At the BEEF-vdW level, a Zn$_2$CaRb$_2$Se$_4$(010) slab (No. 12) (film thickness 4.1 Å) shows a valence band maximum below the vacuum level of 4.7 eV. At the optPBE-vdW level, a neutral Sc vacancy in Sc3Ru2In3 (P31m) (24-atom cell, from the pure elements) (remark: doubtful: it includes the strain energy of another functional's geometry) shows a ΔE$_f$ of 2.9 eV. At the r2SCAN meta-GGA level, Ga$_2$Zn$_6$Ag$_3$BO$_{12}$ (No. 23) shows a formation energy per atom of -1.5 eV atom⁻¹. At the r²SCAN0 level, AlZn$_2$NO$_2$ (No. 36) shows a calculated largest E$_g$ near the Fermi energy of 4.324 eV and a calculated electronic gap between occupied and empty levels of 4.324 eV. According to HSE06 hybrid DFT, SnCa$_6$O$_8$ (No. 225) has a calculated largest E$_g$ near the Fermi energy of 4.864 eV and a calculated electronic gap between occupied and empty levels of 4.864 eV. According to HSEsol, CoBaGe (No. 129) has a calculated energy band gap of 0.0 eV. According to r²SCAN+D3(BJ)-ATM, Zr$_4$I$_4$Br$_3$Cl (No. 1) (remark: doubtful) has a conduction-band effective mass of 0.90 m₀. At the r2SCAN meta-GGA level, a neutral C vacancy in Zr4AuSnC2 (P-6m2) (32-atom cell) shows a density of states within about 0.4 eV of the Fermi energy of 0.526 states/eV per atom. According to r2SCAN meta-GGA, a NiCo$_2$Ru(11$\bar{2}$0) slab (No. 187) (film thickness 3.8 Å) has a mean nearest-neighbour distance of 2.386 Å, a vertical distance between the film's topmost and bottommost nuclei of 2.515 Å and a closest atom–atom distance of 2.304 Å. According to AM05, Ag$_2$NaCl$_3$ (No. 139) has a conduction-band effective mass of 0.31 m₀. According to BLYP, the Zn$_{Pt}$ defect in L1₂-ordered AgPt$_3$ (1/24 substitution) has a density of states within about 0.4 eV of the Fermi energy of 0.852 states/eV per atom. According to r2SCAN meta-GGA, a Cu$_4$Au(110) slab (No. 139) (film thickness 5.8 Å) has a density of states within about 0.2 eV of the Fermi energy of 0.322 states/eV per atom.